Calculated properties

Calculations on In replacing Hf near the interface of an amorphous HfO₂ layer on amorphous In₂O₃ (distance to interface 1 = 1.3 Å, in a-HfO₂, O coordination number 6) with HISS (remark: one site in one model; shallow levels aren't counted) yield a thermodynamically stable charge state with E_F at the valence band maximum of amorphous In₂O₃ of 1 e and a charge state of lowest formation energy at the conduction band minimum of amorphous In₂O₃ of -1 e.